According to DFT-r2SCAN, BaRh2Cd in Pmmn has a lattice constant a of 4.618 Å, a lattice parameter b of 7.408 Å, a length of lattice vector c of 5.957 Å, a ρ_calc of 7.425 g/cm^3, a mean nearest-neighbour distance of 2.744 Å and a mean interatomic distance between rhodium and its 10 nearest neighbouring atoms of 3.021 Å.